Calculated properties

At the HSE06 level, MoPd5 in Cmmm shows a mean density of states in a window of roughly ±0.4 eV centred on EF of 0.610 states/eV per atom. According to PBEsol, Hf2Ru6B in Fm-3m has a mean density of states in a window of roughly ±0.4 eV centred on EF of 1.125 states/eV per atom. At the optPBE-vdW level, Al1 La3 N1 in R3̄m shows a mean density of states in a window of roughly ±0.4 eV centred on EF of 0.598 states/eV per atom. At the AM05 level, substitutional Ag on the Ru site (14-fold site) in Al2 Nb1 Rh1 Ru2 in P4mm (1 of 8 replaced) shows a mean density of states in a window of roughly ±0.4 eV centred on EF of 0.578 states/eV per atom. According to HSE06, Cr2 Ir1 in Fd3̄m has a mean density of states in a window of roughly ±0.4 eV centred on EF of 0.507 states/eV per atom. According to r2SCAN+SOC, V substituting for Ru in hcp Ru in P63/mmc (1 in 36) has a mean density of states in a window of roughly ±0.4 eV centred on EF of 0.798 states/eV per atom. According to HSE06, a neutral In-on-Mg antisite defect in In9 Mg2 Sr1 in P4/mmm (calculated in a cell of 24 atoms) has a mean density of states in a window of roughly ±0.4 eV centred on EF of 0.388 states/eV per atom. According to PBEsol, Ir8 Pt1 in C2/m has a mean density of states in a window of roughly ±0.4 eV centred on EF of 0.989 states/eV per atom.